Calculated properties

| compound | space group | method | result |
|---|---|---|---|
| CsScGeBr3Cl3 | P1 | GGA-PBEsol | GH 4.20 GPa; modulus of elasticity (Hill average) 11.47 GPa; Poisson's ratio νH in the Hill approximation 0.366; polycrystalline longitudinal sound velocity 2.518 km/s; transverse sound velocity vt of the polycrystalline aggregate 1.156 km/s |
| MgV2O2F8 | C2/m | HSE06+D3(BJ) | GH 11.56 GPa; modulus of elasticity (Hill average) 29.92 GPa; Poisson's ratio νH in the Hill approximation 0.295 |
| ordered BiAl0.75Ga0.25O3 | P-1 | SevenNet-0 (machine-learned potential) | GH 76.39 GPa; modulus of elasticity (Hill average) 197.4 GPa; Poisson's ratio νH in the Hill approximation 0.292; polycrystalline longitudinal sound velocity 5.489 km/s; transverse sound velocity vt of the polycrystalline aggregate 2.975 km/s; Debye characteristic temperature from elastic data 440.0 K |
| MgBe2N2 | P-3m1 | r2SCAN meta-GGA | GH 181.9 GPa; modulus of elasticity (Hill average) 417.7 GPa; stiffness matrix element C11 464.7 GPa; stiffness matrix element C12 64.67 GPa; stiffness matrix element C13 72.34 GPa |
| YZn2Al3 | P6/mmm | PET-OMAD-S (machine-learned potential) | GH 37.87 GPa; modulus of elasticity (Hill average) 98.03 GPa; stiffness matrix element C11 128.3 GPa; stiffness matrix element C12 58.98 GPa; stiffness matrix element C13 44.72 GPa; stiffness matrix element C33 163.4 GPa |
| NbNiPt | C2/c | PET-OMat-S (machine-learned potential) | GH 84.67 GPa; modulus of elasticity (Hill average) 224.1 GPa; highest Gamma-point phonon wavenumber of the calculated cell 256.8 cm⁻¹; mixing energy relative to NbPt2 and NbNi2 in the Immm structure -13.14 meV atom⁻¹; Poisson's ratio νH in the Hill approximation 0.323; polycrystalline longitudinal sound velocity 4.997 km/s |
| aluminum arsenate | Cmcm | GGA-PBEsol | GH 71.82 GPa; modulus of elasticity (Hill average) 176.6 GPa; Poisson's ratio νH in the Hill approximation 0.229; polycrystalline longitudinal sound velocity 6.879 km/s; transverse sound velocity vt of the polycrystalline aggregate 4.077 km/s |
| Pb6Se5Te | C2/m | GGA-PBEsol | GH 29.10 GPa; modulus of elasticity (Hill average) 73.47 GPa; Poisson's ratio νH in the Hill approximation 0.263; polycrystalline longitudinal sound velocity 3.288 km/s; transverse sound velocity vt of the polycrystalline aggregate 1.866 km/s |
| CdHg3STe3 | Amm2 | AM05 | GH 12.76 GPa; modulus of elasticity (Hill average) 34.71 GPa; Poisson's ratio νH in the Hill approximation 0.360; polycrystalline longitudinal sound velocity 2.878 km/s; transverse sound velocity vt of the polycrystalline aggregate 1.345 km/s; Debye characteristic temperature from elastic data 140.2 K |
| Ga2CrN3 | C2/m | GGA-PBEsol | GH 150.4 GPa; modulus of elasticity (Hill average) 374.8 GPa; highest Gamma-point phonon wavenumber of the calculated cell 638.4 cm⁻¹; largest atomic spin magnetic moment 2.442 μ_B; Poisson's ratio νH in the Hill approximation 0.246; polycrystalline longitudinal sound velocity 7.963 km/s |
| CuAl4 | R-3m | EAM (force field) | GH 31.71 GPa; modulus of elasticity (Hill average) 84.74 GPa; stiffness matrix element C11 143.9 GPa; stiffness matrix element C12 72.01 GPa; stiffness matrix element C13 60.42 GPa; stiffness matrix element C33 111.8 GPa |
| K2Zn2AsSb | P-6m2 | GGA-PBEsol | GH 19.81 GPa; modulus of elasticity (Hill average) 48.77 GPa; stiffness matrix element C11 89.94 GPa; stiffness matrix element C12 34.37 GPa; stiffness matrix element C13 8.19 GPa; stiffness matrix element C33 33.60 GPa |